DFT results

CMgN2 in R-3m, no. 166, -1.5% (11-20) biaxial strain
functional: DFT-HSE06
calculated minimum direct band gap: 5.807 eV
directionally averaged hole effective mass (harmonic mean): 1.111 m_e
ΔE vs. the undeformed cell: 4.625 meV/atom
average of the two in-plane principal stresses (tension taken as positive): -4.596 GPa

CoCu3Nb4Ta4Ti4 in P-43m, no. 215
functional: MACE-MPA-0 (machine-learned potential)
longitudinal wave velocity of the polycrystalline aggregate: 4.668 km s⁻¹
vt (polycrystal): 2.098 km s⁻¹
Debye temperature from elastic constants: 278.2 K